Q: What does PBEsol give for HfTiN2 (space group P4/mmm)?
A: The D(E) averaged from about 0.2 eV below to about 0.2 eV above E$_F$ is 0.393 states/eV per atom and the avg. Fermi velocity v$_F$ is 7.633 10⁵ m/s.

Q: What does LDA give for α-SnO?
A: The D(E) averaged from about 0.2 eV below to about 0.2 eV above E$_F$ is 0.051 states/eV per atom.